Computed values

Task: estimate the DFT (PBEsol) result for a neutral Si vacancy in beta-KSiH₃ (40-atom cell, chemical potentials of the pure elements).
Answer: E_f 0.89 eV

Task: estimate the DFT (LDA) result for a neutral Sn vacancy (next to 4 S and 2 Se) in Sn4S3Se4Te (Pm) (24-atom cell, from the pure elements) (remark: doubtful: it includes the strain energy of another functional's geometry).
Answer: E_f 3.93 eV

Q: What does DFT (r2SCAN) give for neutral Hf on the Zr site in HfZrNi₄ (No. 216) (24-atom cell, chemical potentials of the pure elements)?
A: The E_f is -0.21 eV.

Q: What does DFT (PBEsol) give for a neutral Sn-on-Si antisite in SiSn (Fmmm) (48-atom cell, Si-rich)?
A: The E_f is -0.59 eV.

Task: estimate the MS0 result for neutral Cr on the As site in CrCo₅As (No. 123) (28-atom cell, chemical potentials of the pure elements) (remark: doubtful: it includes the strain energy of another functional's geometry).
Answer: E_f 1.57 eV

Q: What does hybrid DFT (HSE06) give for a neutral Co vacancy (site 2 of 2) in MoCo₆Al (No. 187) (24-atom cell, chemical potentials of the pure elements) (remark: doubtful: it includes the strain energy of another functional's geometry)?
A: The E_f is 0.56 eV.

Task: estimate the DFT (r2SCAN) result for neutral Au on the Nb site in NbAu₂ (No. 139) (Nb-rich case, periodic cell with 27 atoms).
Answer: E_f 1.27 eV

Q: What does r²SCAN+rVV10 give for a neutral Mn vacancy in Hf3MnN (Cmcm) (30-atom cell, from the pure elements) (remark: doubtful: a missing or small moment may come from starting with too little spin, or none)?
A: The E_f is 1.01 eV.